First-principles data

triclinic PbTcI2Cl4 in P-1 by r2SCAN+rVV10 -> magnetic moment 0.00 Bohr magnetons per atom